Calculations on Sc₄Co₂In₅ (P2/m) with r2SCAN meta-GGA yield an elastic constant (C11) of 136 GPa, an elastic constant (C12) of 49.9 GPa, an elastic constant (C13) of 48.8 GPa, an elastic constant (C22) of 118 GPa, an elastic constant (C23) of 45.7 GPa and an elastic constant (C33) of 147 GPa.

With r²SCAN+rVV10, we obtain for C₂₂H₁₆N₂O₂ (P1̄) an elastic constant (C45) of -1.1 GPa, an elastic constant (C46) of 0.5 GPa and an elastic constant (C56) of 1.5 GPa.